Computed values

With HSE06@PBE, we obtain for vacancy-ordered double perovskite rubidium hexachloroplatinate (space group Fm-3m) (on the lattice of Cs2PtCl6) a computed energy band gap of 3.43 eV.